| Formula | Space group | Method | Result | lab value |
|---|---|---|---|---|
| Mo2Mn6C3 | P-3m1 | r2SCAN | calculated band gap 0.00 eV | - |
| ZrO₂ | P6̄2m, #189 | r2SCAN | density 6.83 g/cm³; cohesive energy 7.41 eV/atom | ZrO2 (phase not stated): density 5.89 g/cm³, cohesive energy 7.6 eV per atom |
| NbCoGe | P4/nmm, #129 | PBEsol | net magnetic moment 0.00 μB per atom | - |
| Ag₂TiNbS₄ | P2₁/m, #11 | r2SCAN+rVV10 | net magnetic moment 0.00 μB per atom | - |
| Ba₃Sn₃N₄ | P1̄, #2 | r2SCAN | formation energy -0.57 eV per atom | - |
| Mg14Cd4Ni3O21 | C2/m | r2SCAN+U | bulk modulus 167 GPa | - |
| orthorhombic ErMnO₃ | - | r2SCAN+U | spin polarisation of a current along its best direction 0.00 %; largest altermagnetic splitting 0.00 eV; mean altermagnetic splitting 0.000 eV; lead of the best altermagnetic order over the best other -4.2 meV per magnetic atom | - |
| GeBN₂Cl | P1, #1 | r2SCAN+rVV10 | calculated least direct gap 3.14 eV | - |